* Ta3Nb5P8 (space group Cm), neutral P vacancy (site 4 of 8), 32-atom cell, from the pure elements: r2SCAN+SOC (remark: doubtful: it includes the strain energy of another functional's geometry) formation energy 4.44 eV
* Ti3InO (space group Cmcm), neutral O vacancy, 30-atom cell, from the pure elements: r2SCAN formation energy 6.11 eV
* Sc₃Fe₄Ge₂Si₂ (space group Immm), point defect Sc(Ge)⁰, 33-atom cell, from the pure elements: MACE-MPA-0 (machine-learned potential) (remark: not the ground state) formation energy 2.20 eV
* Rb₂OsO₂F₄ (space group C2/m), point defect v(Os)⁰, 36-atom cell, from the pure elements: SevenNet-0 (machine-learned potential) formation energy 5.98 eV
* Hf₄Nb₂Al₃C₃ (space group C2/c), point defect C(Al)⁰ (site 1 of 2), 24-atom cell, from the pure elements: OFR2 (remark: doubtful: it includes the strain energy of another functional's geometry) formation energy 3.14 eV
* BaSrMn2O5 (space group P4/mmm), neutral Sr interstitial, 36-atom cell, from the pure elements: PBEsol (remark: not the ground state) formation energy 4.28 eV
* ordered Hf₀.₇₅Zr₀.₂₅Co (space group R3̄m), point defect v(Hf)⁰ (site 1 of 2), 32-atom cell, from the pure elements: r2SCAN+rVV10 (remark: doubtful: it includes the strain energy of another functional's geometry) formation energy 3.59 eV
* HBiSe₂O₆ (space group Cmc2₁), point defect v(O)⁰ (site 3 of 4), 60-atom cell, from the pure elements: MACE-MPA-0 (machine-learned potential) (remark: doubtful: it includes the strain energy of another functional's geometry) formation energy 2.40 eV
* Nb₂WAlC₂ (space group P6₃mc), point defect v(C)⁰ (next to 6 Nb), 48-atom cell, from the pure elements: r2SCAN (remark: doubtful) formation energy 1.52 eV
* MgRuO₄ (space group Pnc2), point defect Ru(Mg)⁰, 24-atom cell, from the pure elements: optB86b-vdW (remark: doubtful: it includes the strain energy of another functional's geometry) formation energy 2.19 eV
* VTe₄ (space group Cccm), point defect Va(V)⁰, 30-atom cell, V-rich: r2SCAN formation energy 1.70 eV
* Hf₄CN₃ (space group P4/mmm), point defect v(C)⁰, 32-atom cell, from the pure elements: HSE06 (remark: doubtful: it includes the strain energy of another functional's geometry) formation energy 1.95 eV
* SrZnSb2 (space group P4/nmm), neutral Sb vacancy (8-fold site), 32-atom cell, from the pure elements: PET-OMat-S (machine-learned potential) formation energy 1.26 eV
* Cs₂NaNbOF₅ (space group I4mm), point defect v(F)⁰ (next to 1 Na and 1 Nb), 30-atom cell, from the pure elements: LDA (remark: doubtful: it includes the strain energy of another functional's geometry) formation energy 7.02 eV
* Hf5ZrC3N3 (space group Amm2), neutral Zr-on-Hf antisite (next to 4 C and 2 N), 24-atom cell, from the pure elements: vdW-DF-cx (remark: doubtful: it includes the strain energy of another functional's geometry) formation energy 0.13 eV
* HfZr₁₂Zn₃ (space group P4/mmm), point defect Cᵢ⁰, 32-atom cell, from the pure elements: HSE06 (remark: doubtful: it includes the strain energy of another functional's geometry) formation energy -1.73 eV